DFT results

* Y3BiN2 (Immm, No. 71): r2SCAN meta-GGA energy of formation -1.59 eV per atom
* ErZnGa (P6_3mc, No. 186): r2SCAN meta-GGA energy of formation -0.67 eV per atom
* AcNi2As2 (Imm2): r2SCAN meta-GGA energy of formation -0.85 eV per atom
* Ca3HfZn10 (Immm): r2SCAN meta-GGA energy of formation -0.22 eV per atom
* Mn7Ni8Al5 (I4/mmm, No. 139): r2SCAN meta-GGA energy of formation -0.44 eV per atom
* CoNi8Cu6 (P-3m1, No. 164): r2SCAN meta-GGA energy of formation 0.01 eV per atom
* Cs3Sc2Br9 (P6_3/mmc, No. 194): HSE06 hybrid DFT energy of formation -2.01 eV per atom
* AgAu5 (R32): r2SCAN meta-GGA energy of formation -0.03 eV per atom
* Mn11Pt29 (R-3m): r2SCAN meta-GGA energy of formation -0.48 eV per atom
* RbScSnO4 (Pm, No. 6): r2SCAN meta-GGA energy of formation -2.50 eV per atom
* xenotime-type ScAsO4: r²SCAN0 energy of formation -2.54 eV per atom
* K2MoTeF12 (P1): r²SCAN+rVV10 energy of formation -2.74 eV per atom